Simulation summary

r2SCAN run on CsIr2Ge2 [#139] finished: calculated band gap Eg = 0.00 eV
r2SCAN run on MnRhBe2 [#225] finished: calculated band gap Eg = 0.00 eV